DFT results

Calculations on a (10-10)-oriented Hf3Ir3GaGe2 surface (space group P-62m, No. 189) (5.6 Å film) with DFT-PBEsol yield a work function Φ of 4.15 eV.

Calculations on a Hg_Zn center in Sr2MnZnO2S2 (space group Cm, No. 8) (1 in 4) with DFT-r2SCAN yield a lattice constant a of 6.858 Å, a b lattice parameter of 3.965 Å, a lattice constant c of 11.65 Å, a mean dopant–nearest-neighbour distance of 2.171 Å and a change in cell volume per atom of 1.659 %.

Calculations on a (001)-oriented Nb6Mo5Cu surface (space group Immm, No. 71) (20.2 Å film) with DFT-r2SCAN yield a mean distance to the closest neighbouring atom of 2.729 Å, a z_max − z_min of the slab's atomic positions of 18.11 Å and a smallest interatomic separation of 2.648 Å.

With optPBE-vdW, we obtain for a Cu_i^{0} center in Zn7S4Te3 (space group R3m, No. 160) (42-atom cell, from the pure elements) (remark: doubtful: it includes the strain energy of another functional's geometry) an E_f of 2.30 eV.

Calculations on a Hf_Ba center (site 2 of 3) in Ba3LaTi4O12 (space group P4/mmm, No. 123) (1 in 6) with OFR2 yield a DOS within ~0.4 eV of E_F of 0.342 states/eV per atom.

With HISS, we obtain for Ca2Rh3P (space group R-3m, No. 166) a DOS within ~0.4 eV of E_F of 0.330 states/eV per atom.

With DFT-r2SCAN, we obtain for the (110) surface of ZrRuNiIn (space group F-43m) (6.7 Å film) a surface energy of 1.65 J/m².

With DFT-HSE06, we obtain for the (100) surface of PbSn4S5 (space group I4) (9.1 Å film) a CBM depth below vacuum of 3.26 eV.

With DFT (LDA), we obtain for PdGeSe4 (space group P2/m, No. 10) a DOS within ~0.2 eV of E_F of 0.313 states/eV per atom.

Calculations on a 2D slab of TaNbCSe2 (space group P3m1, No. 156) (1 layer) with rev-vdW-DF2 (remark: doubtful) yield a DOS within ~0.2 eV of E_F of 0.230 states/eV per atom.

With PET-OMat-S (machine-learned potential), we obtain for a (110)-oriented Fe2HfF8 surface (space group I-42m, No. 121) (10.4 Å film) a surface energy of 0.77 J/m².

With DFT-PBEsol, we obtain for a Va_Ti^{0} center (next to 4 Sb and 8 Ti) in Ti5In2Sb (space group I4/mmm, No. 139) (32-atom cell, from the pure elements) an E_f of 1.71 eV.

Calculations on Tl2MnSnBr6 (space group R-3, No. 148) with PET-OMat-S (machine-learned potential) yield a bulk modulus K of 21 GPa.

With DFT-HSE06, we obtain for Ag5Al3 (space group R3m) a calculated bandgap of 0.00 eV.

With DFT-HSE06, we obtain for rock-salt scandium monosulfide a DOS within ~0.4 eV of E_F of 0.428 states/eV per atom.

With MACE-MPA-0 (machine-learned potential), we obtain for Co3Ni2O8 (space group C2/m, No. 12) an atomic volume of 9.6 Å³/atom.

With EAM (force field), we obtain for WPt2Cu (space group Cmmm) an atomic volume of 14.7 Å³/atom.

Calculations on Ti5VC3 (space group Cmmm, No. 65) with DFT-r2SCAN yield a DOS within ~0.4 eV of E_F of 0.592 states/eV per atom.

Calculations on a Pb_Na center in NaLiS (space group P4/nmm, No. 129) (25% Pb) with r²SCAN+rVV10 yield a calculated largest E_g near the Fermi energy of 1.339 eV and a calculated occupied-unoccupied gap of 0.000 eV.

Calculations on a (010)-oriented ZrCuSn surface (space group Pnma, No. 62) (8.6 Å film) with OFR2 yield a work function Φ of 4.15 eV.

Calculations on a Va_Sn^{0} center (5-fold site) in Y2Pd4GaSn3 (space group P-4m2, No. 115) (30-atom cell, from the pure elements) with optB88-vdW (remark: doubtful: it includes the strain energy of another functional's geometry) yield an E_f of -0.01 eV.

With DFT-PBEsol, we obtain for a (110)-oriented Pt3Pd2 surface (space group I4/mmm, No. 139) (5.8 Å film) a work function Φ of 5.54 eV.

With vdW-DF-C09, we obtain for ScRhAs (space group Pnma) a DOS within ~0.4 eV of E_F of 0.611 states/eV per atom.

Calculations on PdNiSi2 (space group P21/m) with DFT-r2SCAN yield an E_form of -0.47 eV per atom.